Simulation summary

rev-vdW-DF2//r2SCAN+rVV10 run on Cu (111), bare, reaction Ru(tmm)(CO)3 → Ru(tmm)(CO)2* + CO* (Ru(tmm)(CO)3 = tricarbonyl(trimethylenemethane)ruthenium) at a full inhibitor layer of CF3COOH (bound by CF3COOH → C2O2F3* + ½ H2; 6.1 per nm²), less one molecule per cell,, cell footprint 1.48 nm² (remark: not checked against measurements; a surface atom is drawn up, over an unknown barrier; the inhibitors move aside, over an unknown barrier) finished: reaction energy with the products still adsorbed, referenced to the separated reactants = 0.96 eV
optB88-vdW//r2SCAN+rVV10 run on bare Mo(110), reaction MoO2Cl2 → MoO2Cl* + Cl* at a full inhibitor layer of 2,2,6,6-tetramethyl-3,5-heptanedione (enol) (bound by Hthd → C11H19O2* + ½ H2; 1.3 per nm²), 1.54 nm² cell (remark: not checked against measurements) finished: reaction energy with the products still adsorbed, referenced to the separated reactants = -4.95 eV
RPBE//rev-vdW-DF2 run on the reaction Ru(acac)2* → Ru(acac)* + acac* on Ru(10-11), acac: acetylacetonate (remark: this method puts whole depositions too far uphill; close to its periodic image, so may depend on the cell's size) finished: reaction energy with each species adsorbed separately = -0.77 eV
RPBE//rev-vdW-DF2 run on decomposition of H2O* into OH* and H* over the Mo/Si-terminated (110) facet of MoSi2 in its tetragonal phase (remark: not checked against measurements) finished: reaction energy with each species adsorbed separately = -0.19 eV
ωB97M-V//r2SCAN+rVV10 run on amorphous Si3N4 film surface with NH2 and NH site densities of 4.3 and 4.3 nm⁻², respectively, reaction N-H* + Ru(tmm)(CO)3 → N-Ru(CO)3(tmm·H)* (Ru(tmm)(CO)3 = tricarbonyl(trimethylenemethane)ruthenium) at a full inhibitor layer of acetic acid (bound by AcOH + NH2* → C2H3O2* + NH3; 4.3 per nm²), less one molecule per cell,, cell footprint 1.16 nm² (remark: not checked against measurements; its edge-sharing tetrahedra may be unusually reactive; one patch of a glass that a learned potential made; the slab has a lower form) finished: reaction energy with the products still adsorbed, referenced to the separated reactants = 0.30 eV
optB88-vdW//rev-vdW-DF2 run on CH3NC* → CH3* + CN* on the Mo/N-terminated β-Mo2N(001) surface (remark: not checked against measurements) finished: reaction energy with each species adsorbed separately = -0.26 eV
rev-vdW-DF2 run on *SiHOCH(CH3)2 → *SiOCH(CH3)2 + *H on C54-TiSi2(111) (Si-terminated) (remark: not checked against measurements) finished: reaction energy with each species adsorbed separately = 0.10 eV
HSE06-D3(BJ)//r2SCAN+rVV10 run on amorphous HfO2 with 6.7 OH/nm², reaction benzotriazole → C6H4N3* + H* (by N-H scission), cell footprint 1.19 nm² (remark: not checked against measurements; one patch of a glass that a learned potential made) finished: reaction energy with the products still adsorbed, referenced to the separated reactants = -1.65 eV
ωB97M-V//r2SCAN+rVV10 run on amorphous SiO2 with 4.1 OH per nm², reaction O-H* + Ru(tmm)(CO)3 → O-Ru(CO)3(tmm·H)* (Ru(tmm)(CO)3 = tricarbonyl(trimethylenemethane)ruthenium) at a full inhibitor layer of 1,2,4-triazole (bound by triazole + OH* → C2H2N3* + H2O; 3.4 per nm²), 1.45 nm² cell (remark: not checked against measurements; one patch of a glass that a learned potential made; the slab has a lower form) finished: reaction energy with the products still adsorbed, referenced to the separated reactants = 1.37 eV
r2SCAN+rVV10//rev-vdW-DF2 run on reaction Al(CH3CH(CH3)O)* → Al* + CH3CH(CH3)O* on Al-terminated γ-TiAl(110) (remark: this method puts whole depositions too far uphill; the slab's lower magnetic state isn't used) finished: reaction energy with each species adsorbed separately = 0.52 eV
rev-vdW-DF2 run on IrCl3(a) + Si(CH3)3(a) → IrCl2(a) + SiCl(CH3)3(a) on an Ir(111) surface (remark: this method puts whole depositions too far uphill; a bond is so stretched that an adsorbate may be little more than its pieces) finished: reaction energy with each species adsorbed separately = 0.40 eV
r2SCAN+rVV10 run on phosphorus-doped oxide (PSG) with 1 P per 8 Si (Si32P4O74 cell), reaction Si-O + HBr → Si-Br + H-O of one molecule with one Si-O bond, single 1.63 Å bond picked for low TS energy, attacked Si 4-fold coordinated by O, leaving O 2-fold coordinated by Si, bond angle at that O 126° (remark: this method missed its lab check on reaction energies; the glass is a bond-switching model; the attacked bond doesn't fully break) finished: energy of the product minus that of the free molecule plus the empty glass = 0.30 eV